Calculated properties

TaAgPtNi [I$\bar{4}$m2]; HSE06 (remark: doubtful: it includes the strain energy of another functional's geometry); formation energy from the elements: -0.15 eV/atom
CaAg$_{2}$Te$_{2}$ [P$\bar{3}$m1]; vdW-DF3-opt2; formation energy from the elements: -0.67 eV/atom
Hf$_{3}$ZrPd$_{2}$ [P4mm]; PBEsol; formation energy from the elements: -0.51 eV/atom
InGa$_{4}$PBi$_{4}$ [R3m]; optPBE-vdW; formation energy from the elements: 0.02 eV/atom
TlAlPAs [Cc]; rVV10; formation energy from the elements: -0.17 eV/atom
CsKNb$_{2}$O$_{6}$ [R3m]; r²SCAN; formation energy from the elements: -2.64 eV/atom
AuAg2Zn [P4/mmm]; HSE06; formation energy from the elements: -0.11 eV/atom
A15 V$_{3}$Pt; SCAN; formation energy from the elements: -0.66 eV/atom
Al4NPAs2 [P-42m]; mBEEF; formation energy from the elements: -0.69 eV/atom
PbB$_{2}$Se$_{4}$ [I422]; RPA@r2SCAN; formation energy from the elements: -0.33 eV/atom
CsKAsF6 [P3m1]; SevenNet-0 (machine-learned potential); formation energy from the elements: -2.44 eV/atom
In2Al3P2As3 [R3m]; rSCAN; formation energy from the elements: -0.53 eV/atom
NaTaF$_{6}$ [Fm$\bar{3}$m]; PET-MAD-S 1.6 (machine-learned potential); formation energy from the elements: -3.48 eV/atom
ZnCdSe2 [P-4m2]; SCAN (remark: doubtful: it includes the strain energy of another functional's geometry); formation energy from the elements: -0.72 eV/atom
Y6Co4NiPd [I4/mmm]; mBEEF (remark: doubtful: it includes the strain energy of another functional's geometry); formation energy from the elements: -0.42 eV/atom
Cd$_{2}$YAsO$_{6}$ [R3]; MACE-MPA-0 (machine-learned potential); formation energy from the elements: -1.89 eV/atom